Computed values

| Compound | Space group | Case | Theory | Remark | Result |
|---|---|---|---|---|---|
| substitutional fluorine impurity (F_O) in low-density (5.53 g cm⁻³) amorphous InGaZnO4 | - | O site, originally CN = 3 with r(O–Ga) = 1.81, 1.90 Å and r(O–In) = 2.14 Å, EC − EF = 0, w.r.t. ½F2 and ½O2 | HSE06 | a learned potential made the glass; not checked against measurements; one site in one model | E^f (q = +1) -1.15 eV |
| Mo(110) with adsorbed Mo(CO)2(NO) | - | - | r2SCAN+rVV10//rev-vdW-DF2 | the same calculation in rev-vdW-DF2 missed its lab check; some starts fell apart, so it may be short-lived | formation energy E_f with respect to solid molybdenum and gaseous CH4, H2O, NH3 and H2 2.76 eV |
| Ir(111) with adsorbed CH2CH2OH | - | - | RPBE//rev-vdW-DF2 | the same calculation in rev-vdW-DF2 missed its lab check | formation energy taking CH4(g), H2O(g) and H2(g) as reference states 2.41 eV |
| chemisorbed H atom on acac-modified Ru(0001) (ligand density 1.9 nm⁻²) | - | 1.59 nm² cell, acac: acetylacetonate | r2SCAN+rVV10//rev-vdW-DF2 | the same calculation in rev-vdW-DF2 missed its lab check on clean surfaces | formation energy relative to H2(g) -0.66 eV |
| N on O's site in amorphous In-Ga-Zn oxide (In:Ga:Zn = 1:3:2) | - | at an O site originally bonded to Ga at 1.85 Å, In at 2.09 Å, In at 2.09 Å, Fermi level at the conduction band minimum, against ½N2 and ½O2 | r2SCAN | a learned potential made the glass; not checked against measurements, and a related check on crystals missed; one site in one model | E^f (q = +1) 5.20 eV; E^f (q = -1) 4.23 eV |
| SiH3SiHSiH3/RuSi(110) (CsCl-type, Ru/Si-terminated) | - | - | rev-vdW-DF2 | this method missed its lab check; a bond is so stretched that an adsorbate may be little more than its pieces; some starts fell apart, so it may be short-lived | ΔEf [SiH4(g)/H2(g) reference] -3.13 eV |
| fluorine-on-oxygen substitutional defect in In2O3 (amorphous) | - | O site with In nearest neighbors at 2.06, 2.13, 2.21 and 2.44 Å before doping, EC − EF = 0, energies referred to ½F2 and ½O2 | DD-PBE0 | a learned potential made the glass; not checked against measurements; one site in one model | E^f (q = +1) -0.99 eV |
| H* on Rh(111) with 6.0 pre-adsorbed CH3* per nm² | - | lateral cell area: 1.01 nm² | RPBE//rev-vdW-DF2 | the same calculation in rev-vdW-DF2 missed its lab check on clean surfaces; the search may have missed a lower arrangement of the layer | formation energy relative to H2(g) -0.41 eV; change in adsorption energy relative to the clean surface (positive = weaker binding) -0.04 eV |
| W(OH) adsorbed on Si-terminated tetragonal WSi2(112) | - | - | r2SCAN+rVV10//rev-vdW-DF2 | the same calculation in rev-vdW-DF2 missed its lab check | formation energy w.r.t. W(s) + H2O(g) + H2(g) -0.63 eV |
| interstitial Cl in a non-crystalline In-Ga-Zn mixed oxide (In:Ga:Zn = 2:1:2 by moles of metal) | - | at a site where it rests at charge -1 as a chloride ion, with Cl bonded to Zn at 2.53 Å, In at 2.57 Å, Zn at 2.66 Å, Fermi level at the conduction band minimum, against ½Cl2 | HISS | a learned potential made the glass; not checked against measurements; one site in one model | E^f (q = -1) -0.98 eV |
| CHNH2 adsorbed on the ScSi (010) face terminated by scandium and silicon (c axis shortest, b axis longest) | - | - | r2SCAN+rVV10//rev-vdW-DF2 | the same calculation in rev-vdW-DF2 missed its lab check | formation energy taking CH4(g), NH3(g) and H2(g) as reference states 1.59 eV |
| CH3C(CH2)NC(CH3)NCCH3 on Ni-terminated δ-Ni2Si(100), axes b < a < c | - | - | RPBE//rev-vdW-DF2 | the same calculation in rev-vdW-DF2 missed its lab check | formation energy taking CH4(g), NH3(g) and H2(g) as reference states 9.45 eV |
| interstitial Cl in a non-crystalline In-Ga-Zn mixed oxide (In:Ga:Zn = 2:1:1 by moles of metal) | - | site where it relaxes to chloride at q = -1, with Cl–In bonds of 2.58 and 2.65 Å, Fermi level at the CBM, referenced to ½Cl2 | HISS | a learned potential made the glass; not checked against measurements; one site in one model | E^f (q = -1) -2.03 eV |
| titanium disilicide | Fddd | neutral vacancy on the silicon sublattice (V_Si), Δμi ≤ 0 and vacancy E_f ≥ 0 as the only bounds on the rich limits, no limits from other compounds | optB86b-vdW on r2SCAN geometries | not checked against measurements | E_f (Ti-rich) 1.72 eV; E_f (Si-rich) 2.54 eV |
| SiC adsorbed on Co/Si-terminated CoSi(100) | - | - | r2SCAN+rVV10//rev-vdW-DF2 | the same calculation in rev-vdW-DF2 missed its lab check; the slab's lower magnetic state isn't used | formation energy taking CH4(g), SiH4(g) and H2(g) as reference states 1.78 eV |
| SiClCH2CHCH2 adsorbed on Si-terminated MnP-type RhSi(011) (axes b < a < c) | - | - | rev-vdW-DF2 | this method missed its lab check | energy of formation from CH4(g), SiH4(g), HCl(g) and H2(g) 0.31 eV |